DFT results

compound & space group & method & result \\
\hline
Al2BiP & I-42d & r²SCAN+rVV10 & band centre from the valence band top (filled shells, P 3p) -3.42 eV \\
C6H5BrN2O & P21/c & r²SCAN+rVV10 & field gradient Vzz (O) -14.4 ×10²¹ V/m²; field gradient's asymmetry (O) 0.47; quadrupole coupling size (O) 8.94 MHz; highest NQR line (O) 2.58 MHz; field gradient Vzz (Br) 71.2 ×10²¹ V/m²; field gradient's asymmetry (Br) 0.09 \\